Calculated properties

Crystal; System; Functional; Remark; 150 °C rate constant for desorption as the intact molecule, as log10(k/s⁻¹)
clean Ru(0001); "HfCl4 adsorbed on a full inhibitor layer of isopropanol (bound by iPrOH → C3H7O* + ½ H2; 3.8 per nm²), A = 1.57 nm² per cell"; transition-state theory on r²SCAN+rVV10; "not checked against measurements; it binds more strongly between the inhibitors; rates may be too high at low temperature; with estimated vibrations"; 12.5